DFT results

crystal	method	remark	result
KO (110) (Cmce) on top of YScO₃ (001) (Pnma)	r2SCAN+rVV10	-	work of separation 1.01 J/m²; shortest distance across 2.19 Å; interface dipole -3.07 eV
LaH₂ (111) (Fm3̄m) on top of HfMo₂ (111) (Fd3̄m)	r2SCAN+rVV10	-	work of separation 2.41 J/m²; shortest distance across 1.89 Å; contact potential -2.20 eV
NiAl (110)/NiSi₂ (111) interface	r2SCAN+rVV10	-	work of separation 2.61 J/m²; work of adhesion (at most twice the metal's surface energy) 2.61 J/m²; contact angle 72 degrees; spacing 1.81 Å
NdPt₂ (100) (Fd3̄m) on top of GeO₂ (100) (P4₂/mnm)	r2SCAN+rVV10	this method failed a lab check: work of separation	work of separation 2.60 J/m²
P4/mmm FePt(100) on Pm-3m Sr3BiN(110)	r2SCAN+rVV10	this method failed a lab check: work of separation	work of separation 1.63 J/m²
LaLuO₃ (001) (Pnma) on top of SiC (110) (F4̄3m)	r2SCAN+rVV10	-	work of separation 2.46 J/m²; shortest distance across 1.65 Å; interface dipole -2.62 eV
Co (0001)/MgF₂ (110) interface	r2SCAN+rVV10	this method failed a lab check: a work of adhesion's change between two substrates	work of separation 0.63 J/m²; work of adhesion (at most twice the metal's surface energy) 0.63 J/m²; contact angle 139 degrees
CuZn (110)/NiGe (011) interface	r2SCAN+rVV10	-	work of separation 2.37 J/m²; work of adhesion (at most twice the metal's surface energy) 2.37 J/m²; contact angle 62 degrees; spacing 1.78 Å